{"formula": "InHfSbS5", "sg": "P3m1", "xc": "r2SCAN+rVV10", "D_calc [g/cm³]": 4.90, "energy above the convex hull of competing phases [meV per atom]": 104, "E_coh [eV per atom]": 4.36}
{"formula": "rhombohedral Ag3Cu2F9", "sg": "R-3c, rhombohedral", "xc": "DFT-r2SCAN", "D_calc [g/cm³]": 6.13, "energy above the convex hull of competing phases [meV per atom]": 100, "E_coh [eV per atom]": 3.17}
{"formula": "triclinic InReS3", "sg": "P-1, triclinic", "xc": "r2SCAN+rVV10", "D_calc [g/cm³]": 6.13, "energy above the convex hull of competing phases [meV per atom]": 45, "E_coh [eV per atom]": 4.62}
{"formula": "orthorhombic Cu5Ga3", "sg": "Pmm2, orthorhombic", "xc": "DFT-PBEsol", "D_calc [g/cm³]": 8.71, "energy above the convex hull of competing phases [meV per atom]": 36, "DOS(EF) [per eV per atom]": 0.23}
{"formula": "Pd2SnRuTe6", "sg": "Pm", "xc": "r2SCAN+rVV10", "D_calc [g/cm³]": 8.09, "energy above the convex hull of competing phases [meV per atom]": 25, "E_coh [eV per atom]": 3.76, "DOS(EF) [per eV per atom]": 0.32}
{"formula": "rhombohedral ScMgNi5", "sg": "R3, rhombohedral", "xc": "DFT-r2SCAN", "D_calc [g/cm³]": 6.73, "energy above the convex hull of competing phases [meV per atom]": 29, "E_coh [eV per atom]": 4.44, "DOS(EF) [per eV per atom]": 0.75}
{"formula": "triclinic PtSnO", "sg": "P-1, triclinic", "xc": "r2SCAN+rVV10", "D_calc [g/cm³]": 12.08, "energy above the convex hull of competing phases [meV per atom]": 69, "E_coh [eV per atom]": 5.29, "DOS(EF) [per eV per atom]": 0.17}
{"formula": "triclinic NiBBi", "sg": "P-1, triclinic", "xc": "r2SCAN+rVV10", "D_calc [g/cm³]": 8.85, "energy above the convex hull of competing phases [meV per atom]": 87, "E_coh [eV per atom]": 4.67, "DOS(EF) [per eV per atom]": 0.31}
{"formula": "orthorhombic Li2(B2H7)(BH4)", "sg": "Cmmm, orthorhombic", "xc": "DFT-r2SCAN", "D_calc [g/cm³]": 0.71, "E_coh [eV per atom]": 3.23}
{"formula": "CrV3O8", "sg": "C2", "xc": "r2SCAN+U", "D_calc [g/cm³]": 4.54, "energy above the convex hull of competing phases [meV per atom]": 15}
{"formula": "orthorhombic SrAlO2F", "sg": "C222_1, orthorhombic", "xc": "DFT-r2SCAN", "D_calc [g/cm³]": 3.92, "E_coh [eV per atom]": 5.89}
{"formula": "monoclinic CrSn2O6", "sg": "P2_1/c, monoclinic", "xc": "r2SCAN+U+rVV10", "D_calc [g/cm³]": 6.40, "energy above the convex hull of competing phases [meV per atom]": 54}
{"formula": "tetragonal palladium silicide", "sg": "I4/mmm, tetragonal", "xc": "DFT-r2SCAN", "D_calc [g/cm³]": 8.71, "E_coh [eV per atom]": 4.91, "DOS(EF) [per eV per atom]": 0.357, "experimental value": "Pd2Si (hexagonal): density = 9.462 g/cm³ (large cell with 96 formula units, X-ray density)"}
{"formula": "Mn2Sc2Se5", "sg": "C2/m", "xc": "r2SCAN+rVV10", "D_calc [g/cm³]": 5.00, "energy above the convex hull of competing phases [meV per atom]": 9, "E_coh [eV per atom]": 4.71}
{"formula": "monoclinic Li3NbO3", "sg": "P2_1/c, monoclinic", "xc": "DFT-r2SCAN", "D_calc [g/cm³]": 3.86, "energy above the convex hull of competing phases [meV per atom]": 65, "E_coh [eV per atom]": 5.09}
{"formula": "La2VTe4", "sg": "P21/m", "xc": "r2SCAN+rVV10", "D_calc [g/cm³]": 6.45, "energy above the convex hull of competing phases [meV per atom]": 51, "E_coh [eV per atom]": 4.82}
{"formula": "PtAu2O5", "sg": "P21/c", "xc": "DFT-r2SCAN", "D_calc [g/cm³]": 10.70, "energy above the convex hull of competing phases [meV per atom]": 36, "E_coh [eV per atom]": 3.63}
{"formula": "orthorhombic Ag2Zn3SiAs4", "sg": "Pmma, orthorhombic", "xc": "r2SCAN+rVV10", "D_calc [g/cm³]": 6.10, "E_coh [eV per atom]": 2.97, "DOS(EF) [per eV per atom]": 0.134}
{"formula": "tetragonal aluminium phosphate", "sg": "I4_1/amd, tetragonal", "xc": "DFT-r2SCAN", "D_calc [g/cm³]": 3.82, "energy above the convex hull of competing phases [meV per atom]": 235, "E_coh [eV per atom]": 5.68, "experimental value": "AlPO4 (phase not stated): density = 2.56 g/cm³ (296 K)"}
{"formula": "BaZnO", "sg": "P4/nmm", "xc": "DFT-r2SCAN", "D_calc [g/cm³]": 6.13, "energy above the convex hull of competing phases [meV per atom]": 53, "E_coh [eV per atom]": 3.93, "DOS(EF) [per eV per atom]": 0.13}
{"formula": "BiRuF7", "sg": "P21/c", "xc": "r2SCAN+rVV10", "D_calc [g/cm³]": 5.86, "energy above the convex hull of competing phases [meV per atom]": 0, "E_coh [eV per atom]": 3.99}
{"formula": "vanadium dioxide(M1)", "xc": "r2SCAN+U", "D_calc [g/cm³]": 4.64, "energy above the convex hull of competing phases [meV per atom]": 9, "experimental value": "density = 4.65 g/cm³ (specific gravity)"}
{"formula": "orthorhombic PdGa2S4", "sg": "Pnnm, orthorhombic", "case": "NM calculation", "xc": "r2SCAN+rVV10", "D_calc [g/cm³]": 4.25, "E_coh [eV per atom]": 3.95}
{"formula": "tetragonal CsAsTe", "sg": "I-4, tetragonal", "xc": "r2SCAN+rVV10", "D_calc [g/cm³]": 3.97, "energy above the convex hull of competing phases [meV per atom]": 119, "E_coh [eV per atom]": 2.75}